Computed values

Sr2LaTaP4 [C2/m] was studied in MACE-MPA-0 (machine-learned potential), where its volume per atom equals 24.7 Å³/atom.
Within PBEsol, GaIn4As2Sb3 [Cm, #8] ((100)-plane biaxial strain: +1.5%) is found to have a volume per atom of 31.3 Å³/atom.